Simulation summary

compound; symmetry; system; method; result
GeHf₂O₆Sn; -; freestanding sheet, +1.5% equibiaxial in-plane strain; r²SCAN; "hole mass (harmonic mean over directions) 1.314 m_e; mean in-plane stress, positive in tension 2.251 N/m"
Hf2NbTi2C5; R3m; +0.75% biaxial strain in the (0001) plane; GGA-PBE; strain normal to the (0001) plane -0.410 %